ScHfNi, film, in (001) orientation,, roughly 8 angstroms thick, using the ordered phase's crystallographic axes, outermost scandium atoms replaced by lutetium
functional: HSE
remark: doubtful: the average over energy may be far from the value at the Fermi level itself, and can even change the other way
density of states N(E) averaged over approximately EF ± 0.2 eV: 0.704 states/eV per atom

Ti4NbNi3Ge4 (space group Pm, #6)
functional: r²SCAN
density of states N(E) averaged over approximately EF ± 0.4 eV: 0.668 states/eV per atom

LaCoIn5 (space group P4/mmm, #123), neutral La on the In site (12-fold site), periodic cell with 28 atoms
functional: GGA-PBEsol
density of states N(E) averaged over approximately EF ± 0.4 eV: 0.605 states/eV per atom

BaMgZn2Ga2 (space group P-3m1, #164)
functional: GGA-PBEsol
bulk modulus B: 52 GPa

YCuP(110) slab (space group I4_1md, #109), 4.1 Å thick film
functional: r²SCAN
surface energy σ: 1.42 J/m2

Y3AlSe2 (space group Immm, #71)
functional: PET-MAD-S 1.6 (machine-learned potential)
remark: without LO-TO splitting
top zone-centre optical mode: 309 cm-1

Cs3PoSe (space group P-6, #174), Sb atom occupying a Po lattice site (site 2 of 2), sublattice concentration 1/6
functional: r²SCAN
remark: doubtful
max. atomic spin moment ms: 0.729 μB

Pt3Cu2Al3 (space group P4mm, #99), neutral Cu vacancy (next to 4 Al and 8 Pt), periodic cell with 32 atoms
functional: DFT-LDA
density of states N(E) averaged over approximately EF ± 0.4 eV: 0.379 states/eV per atom

SrSnS2(100) slab (space group P2_1/m, #11), 8.4 Å thick film
functional: PET-OMat-S (machine-learned potential)
surface energy σ: 0.37 J/m2

Ca2AlSi (space group Amm2, #38)
functional: r²SCAN
calculated energy band gap: 0.00 eV

PtAg3 (space group Pm-3m)
functional: r²SCAN
a: 4.052 Å

zinc monoselenide(11-20) slab (space group R3m, #160), 6.0 Å thick film
functional: HSEsol
electron affinity χ: 3.40 eV
expt.: ZnSe (F-43m): electron affinity = 4.09 eV (approximate value)